{"compound": "Mn₃FeCrS₅", "space_group": "P3m1, No. 156", "method": "r2SCAN", "ΔE_f [eV atom⁻¹]": -0.90}
{"compound": "BeB₇As₇Te", "space_group": "Pmm2, No. 25", "method": "HSE06", "ΔE_f [eV atom⁻¹]": -0.05}
{"compound": "Sr₃V₂WO₉", "space_group": "P4/mmm, No. 123", "method": "r2SCAN, from the optical spectrum", "intraband plasma frequency [eV]": 3.03}
{"compound": "Y₅Bi₃O₁₂", "space_group": "Im3̄m, No. 229", "method": "HSE06", "calculated energy band gap [eV]": 3.83}